First-principles data

Crystal & Symmetry & Functional & Result \\
\hline
Y4Ni2Ge4Bi & #12 & r²SCAN & minimum nickel–germanium bond distance d_min 2.39 Å; minimum yttrium–germanium bond distance d_min 2.93 Å; minimum germanium–bismuth bond distance d_min 3.05 Å \\
Cr2Te2Se & #166 & r2SCAN+rVV10 & minimum chromium–selenium bond distance d_min 2.66 Å; minimum chromium–tellurium bond distance d_min 2.68 Å \\
Ba2Pd3Sn4Bi & #115 & r²SCAN & minimum palladium–tin bond distance d_min 2.66 Å; minimum tin–bismuth bond distance d_min 2.97 Å; minimum barium–tin bond distance d_min 3.61 Å \\
K2V2O5 & #12 & r2SCAN+U & minimum vanadium–oxygen bond distance d_min 1.66 Å; minimum potassium–oxygen bond distance d_min 2.72 Å \\
SrNi2Cu3 & Cmcm & r²SCAN & minimum nickel–copper bond distance d_min 2.41 Å; minimum strontium–copper bond distance d_min 3.00 Å \\
PdCu5Ge2 & #55 & r²SCAN & first-neighbor distance r(Cu–Cu) 2.55 Å; minimum copper–germanium bond distance d_min 2.58 Å; minimum palladium–germanium bond distance d_min 2.61 Å \\
Pd2RuF8 & C2/m & r²SCAN & minimum ruthenium–fluorine bond distance d_min 1.88 Å; minimum palladium–fluorine bond distance d_min 2.15 Å \\
KHfON & Pca21 & r²SCAN & minimum hafnium–oxygen bond distance d_min 1.91 Å; minimum hafnium–nitrogen bond distance d_min 2.06 Å; minimum potassium–oxygen bond distance d_min 2.65 Å \\
Sr2YCu3O7 & #47 & r²SCAN & minimum copper–oxygen bond distance d_min 1.84 Å; minimum yttrium–oxygen bond distance d_min 2.36 Å; minimum strontium–oxygen bond distance d_min 2.67 Å \\
C14H11ClN2O & #2 & r2SCAN+rVV10 & minimum hydrogen–oxygen bond distance d_min 1.00 Å; minimum hydrogen–nitrogen bond distance d_min 1.01 Å; minimum carbon–hydrogen bond distance d_min 1.08 Å; minimum carbon–nitrogen bond distance d_min 1.31 Å; first-neighbor distance r(C–C) 1.38 Å; minimum carbon–oxygen bond distance d_min 1.42 Å \\
Ca3Mg12Rh4 & #194 & r²SCAN & minimum magnesium–rhodium bond distance d_min 2.52 Å; minimum calcium–magnesium bond distance d_min 3.19 Å \\
BaNiRuGe2 & #119 & r²SCAN & minimum nickel–germanium bond distance d_min 2.39 Å; minimum ruthenium–germanium bond distance d_min 2.39 Å; minimum barium–germanium bond distance d_min 3.44 Å \\